Simulation summary

Lithium incorporated on the germanium sublattice in GST-124 (GeSb$_{2}$Te$_{4}$) (R3m) (1 of 4 replaced) was studied in rVV10, where its substitution energy equals -0.8 eV.
Silicon incorporated on the arsenic sublattice (site 1 of 3) in GaAl$_{6}$As$_{7}$ (R3) (1 of 28 replaced) was studied in LDA (remark: doubtful: it includes the strain energy of another functional's geometry), where its substitution energy equals 1.9 eV.